hybrid DFT (HSE06) predicts that the (100) surface of PtNi2Ga (I-4m2) (7.5 Å film) (remark: doubtful: it includes the strain energy of another functional's geometry) has a surface energy of 1.94 J/m2.
r2SCAN+rVV10 predicts that Sc_Se in β-indium(II) selenide (1-in-16 replacement) (remark: doubtful) has a substitution energy of 2.07 eV.